DFT results

When YZnGa3 (I4mm) is calculated with PBEsol, the lowest zone-center optical phonon frequency (negative if imaginary) is 37.54 cm^-1.
We ran PBEsol on Pt7Ag5 (C2/m) and found that its lowest zone-center optical phonon frequency (negative if imaginary) is 68.83 cm^-1.